DFT results

Formula & Symmetry & Case & Method & Result \\
\hline
Na5Bi2H & Cm & - & DFT-r2SCAN & net moment 0.00 μB per atom \\
θ-CuAl2 & I4/mcm & compare: structure & RPBE against the same structure & energy in RPBE above the lower structure in its try's report 21 meV per atom \\
Ca2 H5 Rh2 & P4/mmm & - & DFT-r2SCAN & energy of formation -0.64 eV per atom \\
B1 lanthanum monoantimonide & - & - & DFT-PBEsol & net moment 0.00 μB per atom \\
Ag1 Na2 S3 Sb1 & P21/m & - & DFT-r2SCAN & electronic permittivity by r2SCAN 5.24 \\
Ba1 Ra1 S2 & R-3m & - & DFT-r2SCAN & energy of formation -2.35 eV per atom \\
Li2TlPb & Fm-3m & - & DFT-r2SCAN & volume 21.3 Å³ per atom \\
Hg1 Si1 Sr1 & P63/mmc & - & DFT-PBEsol & resistivity at 300 K 78.7 μΩ cm \\